First-principles data

PtCl₃I (space group C2/m) by HSE06+D3(BJ) (remark: doubtful) -> cell volume per atom 24.3 Å^3/atom
Na2CsNbO4 (space group I-42m), -3% biaxial strain in the (001) plane, other dimensions held by PBEsol (remark: without LO-TO splitting) -> top zone-centre optical mode 816 1/cm
ErAu₅ (space group F-43m) by PBEsol+SOC -> net spin moment 0.39 μB/atom
SrMgZnAl (space group F-43m), at 1.5 GPa by PBEsol -> a-axis lattice constant 7.059 Å, ρ_calc 3.857 g cm⁻³, average nearest-neighbor distance ⟨d_NN⟩ 3.057 Å
Ta₄Se₃S₅ (space group P3m1) by r2SCAN+D3(BJ) -> ρ_calc 7.595 g cm⁻³, average nearest-neighbor distance ⟨d_NN⟩ 2.494 Å, a-axis lattice constant 6.815 Å, unit-cell parameter c 6.092 Å, mean distance d_avg of the 6 nearest atoms from the Ta site 2.512 Å
MgZnGeSe₃S (space group P1) by PBEsol -> E_f -0.66 eV atom⁻¹
TeSO₆ (space group R-3) by evGW0@r2SCAN -> calculated energy band gap 3.50 eV
NaAlBiH (space group P6₃mc) by HSE06 (remark: without LO-TO splitting) -> top zone-centre optical mode 1660 1/cm
W₄GaGe (space group P4/mmm) by MACE-MPA-0 (machine-learned potential) -> Voigt–Reuss–Hill shear modulus 93.30 GPa, polycrystalline Young's modulus (Hill) 250.1 GPa, C11 368.8 GPa, C12 211.9 GPa, C13 206.1 GPa, C33 361.3 GPa
MgGa₂ (space group Fd-3m) by MN12-SX -> DOS near E_F (about ±0.2 eV) 0.356 states/eV per atom
InGaAlP₃ (space group P3m1), (0001)-plane biaxial strain: +1.5% by GFN1-xTB (tight binding) -> strain energy 4.145 meV/atom, direction-averaged in-plane stress σ_ip (positive for tension) 1.920 GPa
half-Heusler TiPtGe (space group F-43m), +1.6% biaxial strain in the (001) plane by QSGW -> calculated lowest direct bandgap 2.278 eV
YGa₃N₄ (space group Pmm2) by r2SCAN+D3(BJ) (remark: without LO-TO splitting) -> top zone-centre optical mode 704 1/cm
α-VIr (space group Cmmm), -1% uniaxial strain along [100] by HSEsol -> DOS near E_F (about ±0.2 eV) 0.149 states/eV per atom, strain energy 1.919 meV/atom, uniaxial tensile stress (negative in compression) -4.762 GPa
GaAl₇N₈ (space group Cmmm), (001)-plane biaxial strain: +1% by r2SCAN -> calculated lowest direct bandgap 4.378 eV
CuNO₃ (space group R-3c) by PBEsol -> average electron effective mass 1.39 m₀